{"compound": "Mg2GeSiO6", "space_group": "R3", "system": "neutral Mg vacancy (site 2 of 2), 40-atom cell, from the pure elements", "method": "PET-OMat-S (machine-learned potential)", "formation enthalpy [eV]": 8.14}
{"compound": "GeSiN2O", "space_group": "Cm", "system": "neutral Si vacancy, 30-atom cell, from the pure elements", "method": "GGA-PBEsol", "remark": "doubtful: it includes the strain energy of another functional's geometry", "formation enthalpy [eV]": 12.45}